Pd (111)/ZrO2 (210) (polar orthorhombic hafnia type)
functional: r²SCAN+rVV10
remark: this method failed a lab check: a work of adhesion's change between two substrates
work of separation (WoS): 1.42 J m-2
adhesion work (no more than twice the surface energy of the metal): 1.42 J m-2
equilibrium contact angle: 104 degrees

Fm-3m Al(100) on P6/mmm VB2(10-11), fit 2
functional: r²SCAN+rVV10
work of interfacial separation: 2.66 J m-2
shortest distance across the interface: 2.14 Å
contact potential difference Φ(film) − Φ(substrate): -0.384 eV

Cu(001) on HfC(001) (rock salt structure)
functional: r²SCAN+rVV10
work of separation (WoS): 2.53 J m-2
adhesion work (no more than twice the surface energy of the metal): 2.53 J m-2
equilibrium contact angle: 75.3 degrees
interfacial separation: 2.10 Å

cubic LaNi2 (111)/hexagonal TiB2 (0001)
functional: r²SCAN+rVV10
work of interfacial separation: 4.68 J m-2
shortest distance across the interface: 2.17 Å
contact potential difference Φ(film) − Φ(substrate): -2.88 eV

tetragonal Hf3Te2 (001)/tetragonal NbPd3 (001)
functional: r²SCAN+rVV10
work of interfacial separation: 1.43 J m-2
shortest distance across the interface: 2.54 Å
contact potential difference Φ(film) − Φ(substrate): -0.744 eV

Pnma Ni2Si(101) on P-3m1 CaCd2P2(0001)
functional: r²SCAN+rVV10
remark: this method failed a lab check: work of separation
work of interfacial separation: 1.66 J m-2

cubic Li2S (111)/rhombohedral RbHoS2 (0001)
functional: r²SCAN+rVV10
work of interfacial separation: 0.252 J m-2
shortest distance across the interface: 3.24 Å
potential step due to the interface dipole: 0.965 eV

P4/mmm NbIr(101) on Fm-3m MgO(100)
functional: r²SCAN+rVV10
remark: this method failed a lab check: work of separation
work of interfacial separation: 1.65 J m-2

orthorhombic GdAlO3 (100)/orthorhombic CsS (101)
functional: r²SCAN+rVV10
work of interfacial separation: 0.757 J m-2
shortest distance across the interface: 2.80 Å
potential step due to the interface dipole: 3.20 eV

orthorhombic AuSn4 (110)/hexagonal CuI (10-10)
functional: r²SCAN+rVV10
remark: this method failed a lab check: work of separation
work of interfacial separation: 0.493 J m-2

fcc Al (100)/rock-salt KF (100), lattice match 2
functional: r²SCAN+rVV10
remark: this method failed a lab check: work of separation
work of interfacial separation: 0.367 J m-2

orthorhombic Ge2ON2 (100)/rhombohedral RbHoO2 (0001)
functional: r²SCAN+rVV10
work of interfacial separation: 0.912 J m-2
shortest distance across the interface: 2.71 Å
potential step due to the interface dipole: 6.96 eV

Cu (111)/rock salt-structured KBr (001)
functional: r²SCAN+rVV10
remark: this method failed a lab check: a work of adhesion's change between two substrates
work of separation (WoS): 0.440 J m-2
adhesion work (no more than twice the surface energy of the metal): 0.438 J m-2
equilibrium contact angle: 140 degrees

Fm-3m Al(100) on Pnnm FeP2(101)
functional: r²SCAN+rVV10
remark: this method failed a lab check: work of separation
work of interfacial separation: 2.73 J m-2

foordite SnNb2O6 (100)/hexagonal MoSe2 (0001)
functional: r²SCAN+rVV10
work of interfacial separation: 0.218 J m-2
shortest distance across the interface: 3.42 Å
potential step due to the interface dipole: 0.0368 eV

cubic KHgF3 (110)/tetragonal AlInP2 (112) [zincblende (110)]
functional: r²SCAN+rVV10
work of interfacial separation: 1.80 J m-2
shortest distance across the interface: 1.65 Å
potential step due to the interface dipole: -0.238 eV